With r2SCAN, we obtain for Co2AuSn4 in R-3m a mean interband ε″ (800–2500 nm) of 25. With r²SCAN+U, we obtain for CoMn$_4$O$_8$ in C2/m a Co 3d PDOS at E$_F$ (states/eV/Co atom) of 0.001, a Mn 3d PDOS at E$_F$ (states/eV/Mn atom) of 0.028 and an O 2p PDOS at E$_F$ (states/eV/O atom) of 0.012. With r²SCAN+rVV10, we obtain for C$_{12}$H$_{32}$Au$_2$Cl$_8$N$_2$O$_6$ in P$\bar{1}$ a computed band gap of 1.47 eV. Calculations on LiPbScO4 in Imma with r2SCAN yield a V$_{zz}$(Li) of 0.011 ×10²¹ V/m², a η of the EFG at Li of 0.67, an abs(C$_Q$) for Li of 0.011 MHz, a highest zero-field quadrupole resonance frequency of the Li nuclei of 0.006 MHz, a V$_{zz}$(Pb) of -14.8 ×10²¹ V/m² and a η of the EFG at Pb of 0.54. Calculations on KMgRhCl$_6$ in P312 with r²SCAN + SOC yield a SOC-induced valence-band spin splitting of 58 meV, a VB spin-splitting coefficient α of 0.16 eV Å and a spin splitting of the conduction band of 7 meV. Calculations on KAgYCl$_6$ in C2 with r²SCAN+rVV10 yield a DOS effective mass m$_d$* of the conduction band of 13 m_0, a conduction band effective density of states N$_c$ at 300 K of 1.2e+21 cm⁻³, an energy distance to the next-lowest conduction band with the same spin orientation of 4.15 eV, a hole effective mass of 7.8 m_0, a hole DOS mass m$_{dh}$ of 6.4 m_0 and a hole effective density of states (Nv) at 300 K of 4e+20 cm⁻³. With r²SCAN+U, we obtain for Sr$_3$NiIrO$_6$ in R$\bar{3}$c a V$_{zz}$(Sr) of 3.93 ×10²¹ V/m², a η of the EFG at Sr of 0.57, an abs(C$_Q$) for Sr of 29.0 MHz, a highest zero-field quadrupole resonance frequency of the Sr nuclei of 4.69 MHz, a V$_{zz}$(Ni) of 6.27 ×10²¹ V/m² and a η of the EFG at Ni of 0.55. Calculations on RbScSnBr$_6$ in P312 with r²SCAN+rVV10 yield a hole effective mass in the ab plane of 6.2 m_0 and a hole effective mass along c of 7.2 m_0. Calculations on V$_{12}$Ga$_3$Sn in Pmmm with r2SCAN yield an electronic density of states N(E$_F$) with SO coupling of 0.96 per eV per atom. Calculations on CmIr3P in I4mm with r2SCAN yield an average volume per atom of 16.9 Å3/atom. Calculations on KPu(AsO4)2 in C2/m with r2SCAN yield an average volume per atom of 18.6 Å3/atom. With r2SCAN, we obtain for Sr$_2$Zn$_3$(PO$_4$)$_2$(TeO$_3$)$_2$ in P2$_1$/c a formation energy per atom of -2.19 eV per atom. With r²SCAN+rVV10, we obtain for Zn$_3$(PO$_4$)$_2$·8H$_2$O in C2/m a formation energy per atom of -1.47 eV per atom. With r²SCAN+rVV10, we obtain for Tb$_6$CoTe$_2$ in Pmc2$_1$ a Tb 5d PDOS at E$_F$ (states/eV/Tb atom) of 0.80, a Co 3d PDOS at E$_F$ (states/eV/Co atom) of 0.45, a Te 5s PDOS at E$_F$ (states/eV/Te atom) of 0.007 and a Te 5p PDOS at E$_F$ (states/eV/Te atom) of 0.052. With r2SCAN, we obtain for Ti$_2$MoS$_4$ in C2/m a ρ × λ (worst axis) of 195 ×10⁻¹⁶ Ω m². With r2SCAN, we obtain for SrIr$_2$Ga$_3$ in Cmcm an average Bader volume of Sr of 19.2 Å3, an average Bader volume of Ir of 23.0 Å3 and an average Bader volume of Ga of 15.8 Å3. Calculations on Ba3In2(AsO4)4 in P21/c with r2SCAN yield an energy spacing of the two uppermost valence bands of 0.00 eV. Calculations on SrMg$_3$GeN$_4$ in I4$_1$/a with r2SCAN yield an average Bader volume of Sr of 17.0 Å3, an average Bader volume of Mg of 5.3 Å3, an average Bader volume of Ge of 9.4 Å3 and an average Bader volume of N of 18.8 Å3. Calculations on C$_{10}$H$_7$NS in P$\bar{1}$ with r²SCAN + SOC yield a SOC-induced valence-band spin splitting of 0.00 meV, a VB spin-splitting coefficient α of 0.00 eV Å, a spin splitting of the conduction band of 0.00 meV and a spin-splitting coefficient α$_{CB}$ of 0.00 eV Å. Calculations on NaInO$_2$ in R$\bar{3}$m with r2SCAN yield a compression modulus of 105 GPa. With r2SCAN, we obtain for ScPt$_2$Zn in I4/mmm an abs(C$_Q$) for Zn of 5.33 MHz and a highest zero-field quadrupole resonance frequency of the Zn nuclei of 1.60 MHz. Calculations on Y$_2$Sc$_4$Te$_9$ in P$\bar{3}$c1 with r²SCAN+rVV10 yield an elastic shear modulus of 23.0 GPa, a Young modulus of 60.2 GPa, a lateral contraction ratio ν of 0.31, a mass density of 5.24 g/cc, a bulk modulus of elasticity of 52.1 GPa and a universal anisotropy index A^U of 0.38. Calculations on K$_5$PtAuO$_2$ in P4/mmm with HSE06 yield a computed smallest direct gap of 0.81 eV, a computed band-gap energy (incl. SOC) of 0.51 eV and a computed smallest same-k valence-to-conduction gap with SOC of 0.54 eV. Calculations on Na4Co7O14 in P-6 with r²SCAN+U yield a hole effective mass in the ab plane of 25 m_0 and a hole effective mass along c of 5.0 m_0.